{"compound": "gas-phase reaction GeMe3(NMe2) → GeMe2(NMe2) + Me", "method": "a collision-limit estimate on PBE0-D3(BJ)", "remark": "not checked against measurements", "log10 of an upper bound on the high-pressure rate constant in s⁻¹ (200 °C)": -15.8, "log10 of an upper bound on the high-pressure rate constant in s⁻¹ (300 °C)": -9.8, "log10 of an upper bound on the high-pressure rate constant in s⁻¹ (400 °C)": -5.6}
{"compound": "gas-phase reaction As(SiH3)3 → As(SiH3)2 + SiH3", "method": "a collision-limit estimate on ωB97M(2)//PBE0-D3(BJ)", "remark": "not checked against measurements", "log10 of an upper bound on the high-pressure rate constant in s⁻¹ (200 °C)": -13.1, "log10 of an upper bound on the high-pressure rate constant in s⁻¹ (300 °C)": -7.5, "log10 of an upper bound on the high-pressure rate constant in s⁻¹ (400 °C)": -3.6}
{"compound": "gas-phase reaction Cu(hfac) → Cu + hfac", "system": "hfac: hexafluoroacetylacetonato", "method": "a collision-limit estimate on PBE0-D3(BJ)", "remark": "not checked against measurements", "log10 of an upper bound on the high-pressure rate constant in s⁻¹ (200 °C)": -21.3, "log10 of an upper bound on the high-pressure rate constant in s⁻¹ (300 °C)": -14.5, "log10 of an upper bound on the high-pressure rate constant in s⁻¹ (400 °C)": -9.7}
{"compound": "the gas-phase reaction ReI(CO)5 → ReI(CO)4 + CO", "method": "a collision-limit estimate on r2SCAN-D4//PBE0-D3(BJ)", "remark": "not checked against measurements", "log10 of an upper bound on the high-pressure rate constant in s⁻¹ (200 °C)": 2.7, "log10 of an upper bound on the high-pressure rate constant in s⁻¹ (300 °C)": 5.4, "log10 of an upper bound on the high-pressure rate constant in s⁻¹ (400 °C)": 7.3}
{"compound": "the gas-phase reaction VCl4 → VCl3 + Cl", "method": "a collision-limit estimate on CCSD(T)//PBE0-D3(BJ)", "remark": "not checked against measurements; the program warned about an electronic state", "log10 of an upper bound on the high-pressure rate constant in s⁻¹ (200 °C)": -17.2, "log10 of an upper bound on the high-pressure rate constant in s⁻¹ (300 °C)": -11.2, "log10 of an upper bound on the high-pressure rate constant in s⁻¹ (400 °C)": -7.0}
{"compound": "the gas-phase reaction SnCl3(OtBu) → SnCl2(OtBu) + Cl", "method": "a collision-limit estimate on PBE0-D3(BJ)", "remark": "not checked against measurements", "log10 of an upper bound on the high-pressure rate constant in s⁻¹ (200 °C)": -21.0, "log10 of an upper bound on the high-pressure rate constant in s⁻¹ (300 °C)": -14.3, "log10 of an upper bound on the high-pressure rate constant in s⁻¹ (400 °C)": -9.6}
{"compound": "gas-phase reaction AlEt3(NH3) → AlEt3 + NH3", "method": "a collision-limit estimate on ωB97M-V//PBE0-D3(BJ)", "remark": "not checked against measurements", "log10 of an upper bound on the high-pressure rate constant in s⁻¹ (200 °C)": 6.6, "log10 of an upper bound on the high-pressure rate constant in s⁻¹ (300 °C)": 8.4, "log10 of an upper bound on the high-pressure rate constant in s⁻¹ (400 °C)": 9.7}
{"compound": "gas-phase reaction GaMe2(dmp) → GaMe2 + dmp", "system": "dmp: 3-dimethylaminopropyl", "method": "a collision-limit estimate on r2SCAN-D4//PBE0-D3(BJ)", "remark": "not checked against measurements", "log10 of an upper bound on the high-pressure rate constant in s⁻¹ (200 °C)": -17.2, "log10 of an upper bound on the high-pressure rate constant in s⁻¹ (300 °C)": -10.6, "log10 of an upper bound on the high-pressure rate constant in s⁻¹ (400 °C)": -5.9}
{"compound": "gas-phase reaction InF3(SMe2) → InF3 + Me2S", "method": "a collision-limit estimate on PBE0-D3(BJ)", "remark": "not checked against measurements", "log10 of an upper bound on the high-pressure rate constant in s⁻¹ (200 °C)": 3.4, "log10 of an upper bound on the high-pressure rate constant in s⁻¹ (300 °C)": 5.8, "log10 of an upper bound on the high-pressure rate constant in s⁻¹ (400 °C)": 7.5}
{"compound": "gas-phase reaction Al2Me6 → 2 AlMe3", "method": "a collision-limit estimate on PBE0-D3(BJ)", "remark": "not checked against measurements", "log10 of an upper bound on the high-pressure rate constant in s⁻¹ (200 °C)": 9.0, "log10 of an upper bound on the high-pressure rate constant in s⁻¹ (300 °C)": 10.7, "log10 of an upper bound on the high-pressure rate constant in s⁻¹ (400 °C)": 11.8}
{"compound": "the gas-phase reaction [Sc(OH)3]2 → 2 Sc(OH)3", "method": "a collision-limit estimate on ωB97M(2)//PBE0-D3(BJ)", "remark": "not checked against measurements", "log10 of an upper bound on the high-pressure rate constant in s⁻¹ (200 °C)": -11.4, "log10 of an upper bound on the high-pressure rate constant in s⁻¹ (300 °C)": -6.1, "log10 of an upper bound on the high-pressure rate constant in s⁻¹ (400 °C)": -2.4}
{"compound": "gas-phase reaction Pd(hfac)2 → Pd(hfac) + hfac", "system": "hfac: hexafluoroacetylacetonato", "method": "a collision-limit estimate on ωB97M-V//PBE0-D3(BJ)", "remark": "not checked against measurements; the functionals disagree widely", "log10 of an upper bound on the high-pressure rate constant in s⁻¹ (200 °C)": -12.9, "log10 of an upper bound on the high-pressure rate constant in s⁻¹ (300 °C)": -6.6, "log10 of an upper bound on the high-pressure rate constant in s⁻¹ (400 °C)": -2.2}
{"compound": "the gas-phase reaction RhCp(CO)(PEt3) → RhCp(CO) + PEt3", "method": "a collision-limit estimate on ωB97M-V//PBE0-D3(BJ)", "remark": "not checked against measurements; a ground state's spin is unsure", "log10 of an upper bound on the high-pressure rate constant in s⁻¹ (200 °C)": -7.9, "log10 of an upper bound on the high-pressure rate constant in s⁻¹ (300 °C)": -3.0, "log10 of an upper bound on the high-pressure rate constant in s⁻¹ (400 °C)": 0.4}
{"compound": "gas-phase reaction [AlMe2(NEtMe)]2 → 2 AlMe2(NEtMe)", "method": "a collision-limit estimate on r2SCAN-D4//PBE0-D3(BJ)", "remark": "not checked against measurements", "log10 of an upper bound on the high-pressure rate constant in s⁻¹ (200 °C)": -3.3, "log10 of an upper bound on the high-pressure rate constant in s⁻¹ (300 °C)": 0.9, "log10 of an upper bound on the high-pressure rate constant in s⁻¹ (400 °C)": 3.8}
{"compound": "gas-phase reaction TaF4(OH) → TaF3(OH) + F", "method": "a collision-limit estimate on ωB97M-V//PBE0-D3(BJ)", "remark": "not checked against measurements", "log10 of an upper bound on the high-pressure rate constant in s⁻¹ (200 °C)": -46.1, "log10 of an upper bound on the high-pressure rate constant in s⁻¹ (300 °C)": -35.0, "log10 of an upper bound on the high-pressure rate constant in s⁻¹ (400 °C)": -27.1}
{"compound": "gas-phase reaction TeH(SiH3) → TeH + SiH3", "method": "a collision-limit estimate on PBE0-D3(BJ)", "remark": "not checked against measurements; spin-orbit coupling is treated only roughly", "log10 of an upper bound on the high-pressure rate constant in s⁻¹ (200 °C)": -11.7, "log10 of an upper bound on the high-pressure rate constant in s⁻¹ (300 °C)": -6.8, "log10 of an upper bound on the high-pressure rate constant in s⁻¹ (400 °C)": -3.3}
{"compound": "gas-phase reaction [ZnCl2]2 → 2 ZnCl2", "method": "a collision-limit estimate on r2SCAN-D4//PBE0-D3(BJ)", "remark": "not checked against measurements", "log10 of an upper bound on the high-pressure rate constant in s⁻¹ (200 °C)": 6.5, "log10 of an upper bound on the high-pressure rate constant in s⁻¹ (300 °C)": 8.3, "log10 of an upper bound on the high-pressure rate constant in s⁻¹ (400 °C)": 9.5}
{"compound": "the gas-phase reaction MoCl(NH2)4 → MoCl(NH2)3 + NH2", "method": "a collision-limit estimate on r2SCAN-D4//PBE0-D3(BJ)", "remark": "not checked against measurements; a ground state's spin is unsure", "log10 of an upper bound on the high-pressure rate constant in s⁻¹ (200 °C)": -10.6, "log10 of an upper bound on the high-pressure rate constant in s⁻¹ (300 °C)": -5.5, "log10 of an upper bound on the high-pressure rate constant in s⁻¹ (400 °C)": -1.9}
{"compound": "gas-phase reaction WCl3(NH2)3 → WCl2(NH2)3 + Cl", "method": "a collision-limit estimate on CCSD(T)//PBE0-D3(BJ)", "remark": "not checked against measurements", "log10 of an upper bound on the high-pressure rate constant in s⁻¹ (200 °C)": -8.2, "log10 of an upper bound on the high-pressure rate constant in s⁻¹ (300 °C)": -3.7, "log10 of an upper bound on the high-pressure rate constant in s⁻¹ (400 °C)": -0.6}
{"compound": "gas-phase reaction BCl2(Me-amd) → BCl2 + Me-amd", "system": "Me-amd: N,N'-dimethylacetamidinato", "method": "a collision-limit estimate on ωB97M-V//PBE0-D3(BJ)", "remark": "not checked against measurements", "log10 of an upper bound on the high-pressure rate constant in s⁻¹ (200 °C)": -38.3, "log10 of an upper bound on the high-pressure rate constant in s⁻¹ (300 °C)": -28.2, "log10 of an upper bound on the high-pressure rate constant in s⁻¹ (400 °C)": -21.0}
{"compound": "gas-phase reaction AlMe3(CO) → AlMe3 + CO", "method": "a collision-limit estimate on CCSD(T)//PBE0-D3(BJ)", "remark": "not checked against measurements; at the collision or kT/h limit", "log10 of an upper bound on the high-pressure rate constant in s⁻¹ (200 °C)": 13.0}
{"compound": "gas-phase reaction BF3(NH2Me) → BF3 + MeNH2", "method": "a collision-limit estimate on ωB97M-V//PBE0-D3(BJ)", "remark": "not checked against measurements", "log10 of an upper bound on the high-pressure rate constant in s⁻¹ (200 °C)": 6.5, "log10 of an upper bound on the high-pressure rate constant in s⁻¹ (300 °C)": 8.6, "log10 of an upper bound on the high-pressure rate constant in s⁻¹ (400 °C)": 9.9}
{"compound": "gas-phase reaction BiCl2(OiPr) → BiCl2 + OiPr", "method": "a collision-limit estimate on ωB97M-V//PBE0-D3(BJ)", "remark": "not checked against measurements", "log10 of an upper bound on the high-pressure rate constant in s⁻¹ (200 °C)": -8.8, "log10 of an upper bound on the high-pressure rate constant in s⁻¹ (300 °C)": -3.8, "log10 of an upper bound on the high-pressure rate constant in s⁻¹ (400 °C)": -0.3}
{"compound": "gas-phase reaction WCl5Br → WCl5 + Br", "method": "a collision-limit estimate on r2SCAN-D4//PBE0-D3(BJ)", "remark": "not checked against measurements; spin-orbit coupling is treated only roughly", "log10 of an upper bound on the high-pressure rate constant in s⁻¹ (200 °C)": -2.2, "log10 of an upper bound on the high-pressure rate constant in s⁻¹ (300 °C)": 1.2, "log10 of an upper bound on the high-pressure rate constant in s⁻¹ (400 °C)": 3.5}